Computed values

Q: What does DD-PBE0 on HSE06 geometries give for Al on Si's site next to interstitial C in 4H-SiC (space group P63mc) (4H polytype, charge 0, spin 1/2, on the quasi-cubic site of Si, about Cs symmetry, nucleus: C with 1 C at 1.28 Å, 2 Si at 1.80 to 1.98 Å and 1 Al at 2.17 Å, part of the defect and with the most spin, mean of 2 alike)?
A: The isotropic ¹³C hyperfine coupling constant is 85.2 MHz, the dipolar ¹³C hyperfine coupling constant T (A∥ = a_iso + 2T) is 27.7 MHz and the net spin within the atom's Voronoi cell is 0.282 electrons.